DFT results

tetragonal AgCd₂GaTe₄ in No. 121, (101) facet | r2SCAN+rVV10 | γ_surf: 0.45 J m⁻²
Fe2Cr3O12 in Pbcn, (010) surface | r2SCAN+U+rVV10 (remark: perhaps lowered by a distortion) | γ_surf: 0.54 J m⁻²